DFT results

Within r2SCAN with HSE06 band edges, a $\mathrm{Ca_{Mg}}$ center in calcium magnesium nitride (P$\bar{3}$m1, #164) (growth conditions giving the lowest defect formation energy) is found to have a formation energy in the +1 charge state with the Fermi level at the valence band maximum of 0.57 eV and a formation energy in the 0 charge state with the Fermi level at the valence band maximum of 0.79 eV.
Ti on Nb's site in CuNb13O33 (C2/m) (site 4i at 0.29 0 0.87, in the growth that favours it most) was studied in r2SCAN with HSE06 band edges (remark: further charges may be stable; By its imaginary polar vibration the perfect crystal would distort at 0 K, and these numbers are for the undistorted form), where its formation energy in the -1 charge state with the Fermi level at the valence band maximum equals 1.42 eV.